Formula  Space group  Case  Functional  Result
ThSiO4  No. 141  -  HSE06  calculated lowest direct bandgap 7.00 eV
Bi3O2S3  No. 139  interstitial Al  the study of a defect (r²SCAN+rVV10, against HSE06's band edges)  defect formation energy E_f (EF at midgap, most favorable chemical potentials) 2.28 eV; interstitial E_f at EF = Eg/2 (elemental chemical potential) -3.02 eV